Computed values

amorphous InGaZnO₄ with one O atom replaced by N; DD-PBE0 (remark: a learned potential made the glass; not checked against measurements, and a related check on crystals missed); standard deviation over sites of the transition level (+1/-1) 0.23 eV; standard deviation over sites of the transition level above valence band (+1/-1) 0.24 eV